Simulation summary

crystal  case  functional  remark  result
interstitial H near the a-Al2O3/a-In3GaZn2O8 interface  5.8 Å deep in the amorphous Al2O3 measured from interface #1, number of bonds: 1 to O for charge +1 e, 2 to Al for charge -1 e  TASK  one site in one model; a metastable level in HSE06; its depth differs with its charge; the same calculation in HSE06 missed its lab check  thermodynamic charge-state transition energy (0/-1) measured from the valence band top of amorphous In3GaZn2O8 1.04 eV
an O vacancy with added N near the interface of amorphous HfO2 on amorphous In3GaZn2O8  2.9 Å into the amorphous In3GaZn2O8 from interface 1  HISS  one site in one model; a metastable level in HSE06; the same calculation in HSE06 missed its lab check  thermodynamic charge-state transition energy (+2/+1) measured from the valence band top of amorphous In3GaZn2O8 2.17 eV; thermodynamic charge-state transition energy (+1/0) measured from the valence band top of amorphous In3GaZn2O8 2.11 eV; thermodynamic charge-state transition energy (0/-1) measured from the valence band top of amorphous In3GaZn2O8 1.71 eV